{"compound": "reactant complex (RC) of the protolysis Ta(CH3O)2(OH)3(g) + H2O(g) → Ta(CH3O)(OH)4(g) + CH3OH(g)", "system": "singlet", "method": "ωB97X-D3(BJ)", "entropy at 298 K and 1 bar relative to the separated reactants [J/(mol K)]": -143.9, "total Hirshfeld charge on the first reactant's atoms [e]": -0.15}
{"compound": "amorphous multicomponent oxide with In, Ga and Zn cations in a mole ratio of 1:3:6", "system": "Ga atom (bonded to 5 O; to 4 O without the defect; 3.46 Å from the defect) at interstitial H (charge -1; as H on metal; nearest metals Zn at 1.7 Å, Zn at 1.9 Å, Zn at 2.0 Å, Zn at 3.1 Å and Zn at 3.4 Å)", "method": "HSE06 on r2SCAN geometries", "remark": "such values missed their lab check; a learned potential made the glass; usually not the lowest form at this charge; includes a lasting rearrangement of the glass", "quadrupole coupling C_Q of ⁷¹Ga [MHz]": -14.7}
{"compound": "otherwise clean GaN(10-10)", "system": "reaction H* + H* → H2(g) (recombinative desorption) at two bonded surface atoms (Sc-H and N-H), 1.32 nm² cell", "method": "r2SCAN+rVV10", "remark": "this method missed its lab check on barriers", "activation barrier [eV]": 0.84, "reverse barrier (from the adsorbed products) [eV]": 0.29, "overall barrier (largest rise from any state to a later one, desorption included) [eV]": 0.84}
{"compound": "rearranged form of fluorinated monoclinic HfO2(-111), with F, then modified (O replaced by 2 F: 1.5 per nm²)", "system": "recoil ejection of HfF5 from the surface, kick along the outward normal to the group HfF5 as a whole with ligands that it shared with its neighbours, which has 2 Hf-O, 1 Hf-F and 5 F-Hf bonds to the surface and whose Hf lies 3.77 Å below the highest atom, 1.31 nm² cell at 0 K, one trajectory after a recoil of 13.84 eV, the departing fragment being the kicked atoms with any ligands that hung on them, less any that have broken away", "method": "r2SCAN molecular dynamics", "remark": "may be off, as the trajectory didn't conserve energy well", "rise of the departing fragment (at 16.65 fs) [Å]": 0.51, "rise of the departing fragment (at 36.7 fs) [Å]": 1.04, "rise of the departing fragment (at 59.79 fs) [Å]": 1.56, "rise of the departing fragment (at 86.22 fs) [Å]": 2.03, "rise of the departing fragment (at 116.65 fs) [Å]": 2.51, "rise of the departing fragment (at 142.63 fs) [Å]": 3.01}
{"compound": "gaseous Hf(NMe2)3(OAc)⁻", "system": "doublet, anion of: (acetato)tris(dimethylamido)hafnium", "method": "ωB97X-D3(BJ)", "remark": "the ion is at best metastable", "zero-point energy [eV]": 7.979}
{"compound": "In-Zn-O in the amorphous phase (In:Zn at. ratio 1:2)", "system": "Zn atom (bonded to 3 O and 1 H; to 4 O without the defect; 2.00 Å from the defect) at an O vacancy holding one H (charge +1; as H on metal; the missing O was bonded to 4 Zn; nearest metals Zn at 1.8 Å, Zn at 1.8 Å, Zn at 2.0 Å, Zn at 2.4 Å and Zn at 3.1 Å)", "method": "r2SCAN meta-GGA", "remark": "such values missed their lab check; a learned potential made the glass", "quadrupole coupling C_Q of ⁶⁷Zn [MHz]": 46.6, "field-gradient asymmetry η": 0.61}
{"compound": "rutile SnO2", "space_group": "P42/mnm", "system": "N on O's site next to N on O's site, charge -1, spin 1/2, about Cs symmetry, nucleus: O with 3 Sn at 2.06 to 2.07 Å, 2.95 Å from the atom with the most spin, mean of 2 alike", "method": "HSE06 hybrid DFT", "principal ¹⁷O hyperfine value (smallest in size) [MHz]": -0.16, "principal ¹⁷O hyperfine value (middle in size) [MHz]": -0.41, "principal ¹⁷O hyperfine value (largest in size) [MHz]": -7.29, "core-polarization part of the isotropic ¹⁷O hyperfine coupling [MHz]": 1.54}
{"compound": "simulation model 2 of a non-crystalline SiO2 layer over non-crystalline InGaZnO4", "system": "O vacancy with added H (charge +3; 2.4 Å into the amorphous InGaZnO4 from the interface; nearest its centre are H at 0.0 Å, O at 1.0 Å and O at 1.9 Å) in a stack", "method": "PBEsol on HSE06 geometries", "remark": "atoms' shifts narrowly missed their lab check; one small model of the interface; includes a wider rearrangement of the stack; an unsure alignment; atoms move off their sites; the passivant doesn't stay bonded at the defect", "initial-state In 3d binding-energy shift caused by the defect (one atom 3.2 Å from the defect's centre) [eV]": 0.00, "initial-state O 1s binding-energy shift caused by the defect (one atom 3.2 Å from the defect's centre) [eV]": 0.54, "initial-state O 1s binding-energy shift caused by the defect (one atom 3.3 Å from the defect's centre, the lower in value of 2 sorts there) [eV]": 0.03, "initial-state O 1s binding-energy shift caused by the defect (one atom 3.3 Å from the defect's centre, the higher in value of 2 sorts there) [eV]": 0.35, "initial-state Ga 2p binding-energy shift caused by the defect (one atom 3.3 Å from the defect's centre, the lower in value of 2 sorts there) [eV]": 0.17, "initial-state Ga 2p binding-energy shift caused by the defect (one atom 3.3 Å from the defect's centre, the higher in value of 2 sorts there) [eV]": 0.69}
{"compound": "Ga-Zn-O in the amorphous phase (Ga:Zn at. ratio 1:5)", "system": "O atom (bonded to 2 Ga and 1 Zn; 3.05 Å from the defect) at interstitial H (charge -1; as H on metal; nearest metals Zn at 1.6 Å, Zn at 1.7 Å, Zn at 2.7 Å, Zn at 2.9 Å and Zn at 3.0 Å)", "method": "LAK on r2SCAN geometries", "remark": "such values missed their lab check; a learned potential made the glass; usually not the lowest form at this charge; includes a lasting rearrangement of the glass", "quadrupole coupling C_Q of ¹⁷O [MHz]": 5.35}
{"compound": "Ir(cyclo[CCHCHCHCH])(C2H4)2 on Ir(100)", "method": "rev-vdW-DF2", "remark": "an adsorbate's ring lies on the surface, and has nearly left its metal", "net Bader charge on the adsorbate [e]": -0.16, "work function change on adsorption (one adsorbate per 1.86 nm²) [eV]": -0.97, "highest harmonic wavenumber of the adsorbate [cm-1]": 3112}
{"compound": "the aqueous cleavage of the Si-N bond of Si(NHSiH3)2(NH2)-NH2 (a cluster model of silicon nitride) by HF with H3PO4", "system": "3 further explicit waters, etchant at 1 mol/L, its parts already together, associative path", "method": "ωB97M-V/C-PCM//B3LYP-D4", "remark": "this method missed its lab check; the change with temperature is unreliable; ωB97M-V's Si-N barriers are far below those from measured etch rates", "log10 of the Eyring rate per bond in s⁻¹ (80 °C, 1 mol/L of preassociated etchant)": 6.9, "log10 of the Eyring rate per bond in s⁻¹ (160 °C, 1 mol/L of preassociated etchant)": 5.9}
{"compound": "hexagonal BN (boron nitride)", "space_group": "P63/mmc, hexagonal", "system": "layered hexagonal structure, in tension along [10-10], other stresses relaxed", "method": "r2SCAN+rVV10", "remark": "this method missed its lab check", "ideal tensile strength (first peak of the true stress) [GPa]": 90.7, "ratio of the ideal strength to the Young's modulus": 0.103}
{"compound": "gaseous Si(OH)(OCH3)2(CH2CH2CH3)", "method": "ωB97X-D3(BJ)", "dipole moment [D]": 1.64}
{"compound": "In-Ga-O in the amorphous phase (In:Ga at. ratio 1:1)", "system": "Ga atom (bonded to 5 O; 3.98 Å from the defect) at an O vacancy (charge +2; the missing O was bonded to 1 In and 2 Ga; nearest metals Ga at 1.8 Å, In at 1.9 Å, Ga at 2.9 Å, Ga at 3.2 Å and In at 3.7 Å)", "method": "LAK on r2SCAN geometries", "remark": "such values missed their lab check; a learned potential made the glass", "quadrupole coupling C_Q of ⁷¹Ga [MHz]": -22.3}
{"compound": "the reaction AlH3(N(CH3)3)* → AlH2(N(CH3)3)* + H* on Al/Ni-terminated NiAl(110) precovered with 3.0 Me-amd per nm²", "system": "1.64 nm² cell, Me-amd: N,N'-dimethylacetamidinate", "method": "harmonic transition-state theory on r2SCAN+rVV10//rev-vdW-DF2", "remark": "the same calculation in rev-vdW-DF2 missed its lab check on clean surfaces' barriers; getting through the layer probably has a higher barrier; may be too fast, as any rise to the separated fragments isn't counted", "log10 of the forward rate constant in s⁻¹ (200 °C)": 13.0, "log10 of the forward rate constant in s⁻¹ (300 °C)": 13.1, "log10 of the forward rate constant in s⁻¹ (400 °C)": 13.1, "log10 of the reaction probability per collision from the gas (300 °C, if the layer doesn't block it)": -0.1}
{"compound": "inward hopping of F at the Si termination of ZrSi2(021)", "system": "axes c < a < b, the most weakly bound atom of an adsorbed layer of 9.8 F atoms/nm² (6 per cell), with the others left on the surface, from its most stable site on the surface to that up to 2.58 Å deep", "method": "rev-vdW-DF2", "remark": "not checked against measurements; a whole plane shifted sideways, so it may depend on the slab's size; the saddle leads to a state with another adatom moved", "overall barrier (without zero-point energy) [eV]": 4.11, "zero-point correction to the barrier [eV]": 0, "rate prefactor (300 °C) [s⁻¹]": 2.8e+12}
{"compound": "wurtzite aluminum nitride", "space_group": "P63mc, hexagonal", "system": "Ag dopant on an Al site, charge 0, spin 1, about C1 symmetry, nucleus: Al with 4 N at 1.88 to 1.90 Å, 4.6 Å from the atom with the most spin", "method": "HSE06 hybrid DFT", "remark": "the isotropic part lacks core polarization", "isotropic ²⁷Al hyperfine coupling a [MHz]": -8.28, "axial ²⁷Al hyperfine coupling b (A∥ = a + 2b) [MHz]": 0.35}
{"compound": "zinc-blende gallium arsenide", "system": "Te dopant on an As site paired with a vacant Ga site, in its lowest form at each charge", "method": "r2SCAN meta-GGA", "relaxation volume (charge -1, Fermi level at the valence band top) [Å³]": -4.4, "relaxation volume (charge -1, Fermi level at the conduction band bottom) [Å³]": -22.1, "slope of the formation energy with tensile biaxial strain in the (001) plane (charge -1, Fermi level at the valence band top, minimum over orientations) [meV/%]": 7, "slope of the formation energy with tensile biaxial strain in the (001) plane (charge -1, Fermi level at the valence band top, maximum over orientations) [meV/%]": 30, "slope of the formation energy with tensile strain under uniaxial stress along [110] (charge -1, Fermi level at the valence band top, minimum over orientations) [meV/%]": -16, "slope of the formation energy with tensile strain under uniaxial stress along [110] (charge -1, Fermi level at the valence band top, maximum over orientations) [meV/%]": 29}
{"compound": "an N vacancy near the interface of HfO2 on GaN(0001)", "system": "0.9 Å into the GaN from interface 2, the N face, (000-1), of GaN against HfO2, total charge +2, reaction: H in the N vacancy → the vacancy + H on a nearby anion", "method": "HSE06 hybrid DFT", "remark": "one path at one site in one model; not checked against measurements", "forward barrier [eV]": 2.05}
{"compound": "substitutional nitrogen (N_O) near the interface in an amorphous Al2O3-on-InGa3Zn2O8 stack, both layers amorphous", "system": "0.2 Å into the amorphous InGa3Zn2O8 from interface 1, at a site bonded to 1 Al + 1 Ga + 1 Zn, Fermi level at the VBM of amorphous InGa3Zn2O8, against N2 molecules and O2 molecules", "method": "HISS", "remark": "one site in one model; a nearby site is lower; a lower state of another sort isn't counted; includes a wider rearrangement of the stack; not converged with the cell's size; not checked against measurements", "formation energy (charge +3) [eV]": -3.17}
{"compound": "tetragonal BaTiO3", "space_group": "P4mm", "system": "Au on Ti's site, with the pure elements as reservoirs", "method": "HSE06 hybrid DFT", "remark": "the perfect host is probably unstable at 0 K; a hybrid suits this metal reservoir poorly; not checked against measurements", "formation energy with Fermi level in mid gap [eV]": 10.80, "most stable charge with Fermi level in mid gap [e]": -1, "formation energy with Fermi level at valence band top (charge +1) [eV]": 10.16, "formation energy with Fermi level at valence band top (charge -1) [eV]": 12.47, "formation energy with Fermi level at valence band top (charge -2) [eV]": 14.53, "formation energy with Fermi level at valence band top (charge -3) [eV]": 17.02}
{"compound": "cubic W (tungsten)", "space_group": "Pm-3n, cubic", "system": "substitutional Au, the lowest of the inequivalent sites", "method": "r2SCAN meta-GGA", "Bader charge of Au [e]": -1.35, "magnetic moment of Au [μB]": 0, "relaxation volume [Å³]": -0.5, "shortest Au-W distance [Å]": 2.84}
{"compound": "In-Zn-O in the amorphous phase (In:Zn at. ratio 1:3)", "system": "Zn atom (with a share of the trapped electrons; neighbours O at 1.96, 2.06 and 2.08 Å; nearest metal Zn at 2.62 Å; 1.84 Å from the defect) at an O vacancy holding one H (charge -1; as H on metal; the missing O was bonded to 1 In and 3 Zn; nearest metals In at 1.5 Å, Zn at 1.8 Å, Zn at 1.9 Å, Zn at 2.2 Å and In at 3.3 Å)", "method": "r2SCAN meta-GGA", "remark": "not checked against measurements; a learned potential made the glass; it may ionize in a larger cell; metals trap two of the electrons, and in HSE06 such forms are almost never as stable as charge +1; without the cell's charged background, about 0.2 eV higher per unit of positive charge; with the core hole its sign may differ", "initial-state Zn 1s binding-energy shift (relative to its element's mean in the defect-free film) [eV]": 0.83, "initial-state Zn 1s binding-energy shift (relative to the same atom without the defect) [eV]": 0.75}
{"compound": "a single Cu adatom at a B step (with a triangular microfacet) of Re(0001)", "method": "transition-state theory on PBEsol with r2SCAN+rVV10's prefactor", "remark": "the same calculation in r2SCAN+rVV10 missed its lab check on barriers", "rate per path of descending the step by a hop (25 °C) [s⁻¹]": 1.9e+06, "rate per path of descending the step by a hop (100 °C) [s⁻¹]": 3.1e+07, "rate per path of descending the step by a hop (250 °C) [s⁻¹]": 7.1e+08, "rate per path of descending the step by a hop (400 °C) [s⁻¹]": 4.1e+09}
{"compound": "bare α-quartz SiO2(0001), closed by siloxane bridges", "system": "C atom (bonded to 3 H and Al; one of 2 alike) of intact adsorbed AlMe2Cl, coverage 0.70 per nm²", "method": "r2SCAN ΔSCF on r2SCAN+rVV10 geometries", "remark": "its lab check passed, but had no case like this", "core-level C 1s binding energy (from the vacuum level of the adsorbate-free surface, calibrated to one measured line) [eV]": 288.47}
{"compound": "amorphous multicomponent oxide with In, Ga and Zn cations in a mole ratio of 3:2:1", "system": "O atom (neighbours Zn at 2.08 Å (which has 4 O), In at 2.15 Å (6 O), In at 2.18 Å (6 O), In at 2.23 Å (6 O); 2.7 Å from the defect) at an O vacancy (charge +2; the missing O was bonded to 1 Ga and 3 Zn; nearest metals Zn at 2.4 Å, Zn at 2.5 Å, Zn at 2.6 Å, Ga at 2.7 Å and In at 3.1 Å)", "method": "LAK ΔSCF on r2SCAN geometries", "remark": "not checked against measurements; a learned potential made the glass; without the cell's charged background, about 0.2 eV higher per unit of positive charge", "core-level O 1s binding-energy shift (relative to its element's mean in the defect-free film) [eV]": -0.12}
{"compound": "β-Si3N4", "space_group": "P63/m", "system": "Mg on Si's site next to Si on N's site, on the N site with 3 Si neighbours at a mean 1.73 Å, net spin 0 μB at charge +1 and 1 μB at charge 0", "method": "HISS", "remark": "such barriers missed their lab check, and real ones can be far lower", "Marcus capture barrier (electron capture at charge +1) [eV]": 1.04, "classical capture barrier from the configuration-coordinate curves (hole capture at charge 0) [eV]": 2.08, "Marcus capture barrier (hole capture at charge 0) [eV]": 1.38}
{"compound": "amorphous In-Zn oxide (In:Zn = 2:1)", "system": "O atom (bonded to 2 In and 2 Zn; 3.74 Å from the defect) at interstitial H (charge +1; as a hydroxyl; nearest metals In at 2.5 Å, In at 2.6 Å, Zn at 2.7 Å, In at 2.8 Å and Zn at 2.9 Å)", "method": "r2SCAN meta-GGA", "remark": "not checked against measurements; a learned potential made the glass; without the cell's charged background, about 0.2 eV higher per unit of positive charge; with the core hole its sign may differ", "initial-state O 1s binding-energy shift (relative to its element's mean in the defect-free film) [eV]": 0.26, "initial-state O 1s binding-energy shift (relative to the same atom without the defect) [eV]": 0.12}
{"compound": "reaction Rh(EtCp)(chd)* → Rh(chd)* + (EtCp)* on Rh(211) precovered with 7.9 O per nm²", "system": "1.78 nm² cell, chd: 1,3-cyclohexadiene", "method": "rev-vdW-DF2", "remark": "this method missed its lab check on clean surfaces' barriers; a lower path may have been missed", "energy of the transition state relative to the gas-phase reactant [eV]": -0.69}
{"compound": "Ag on Zr's site in amorphous Ru50Zr50", "system": "mean over sites", "method": "r2SCAN meta-GGA", "remark": "not checked against measurements; a learned potential made the glass; only 1 site gave a value", "substitution energy (against bulk Ag and bulk Zr) [eV]": 1.87}
{"compound": "shorted Hf0.5Zr0.5O2-based FeCAP (Pca21 phase, (111) orientation) with Ir(111) electrodes", "system": "6 cation planes thick, ordered alloy, fcc Ir strained to fit the film, abrupt single-domain model, polarization counted from cubic fluorite, with 1/2 O removed and 1/2 N added for each outermost cation at its top interface, polarized away from the top interface", "method": "r2SCAN+rVV10", "remark": "the same calculation in HSE06 missed its lab check", "electron barrier (interface that the polarization points away from) [eV]": 1.99, "electron barrier (interface that the polarization points toward) [eV]": 2.29, "hole barrier (interface that the polarization points away from) [eV]": 2.60, "hole barrier (interface that the polarization points toward) [eV]": 2.30}
{"compound": "(010) YF3 surface", "system": "reaction Y(HCOO)3* → Y vacancy + Y(HCOO)3(g) at a top Y atom (originally bonded to 8 F), 1.66 nm² cell", "method": "r2SCAN+rVV10", "remark": "not checked against measurements; a state may be metastable", "desorption energy of the etch product [eV]": 6.40}